DFT results

We ran PET-OMAD-S (machine-learned potential) on Sb_Se (site 3 of 4) in hexagonal Se2 Ta1 (P-6m2) (1/24 substitution) (remark: doubtful: it includes the strain energy of another functional's geometry) and found that its substitution energy is 1.9 eV.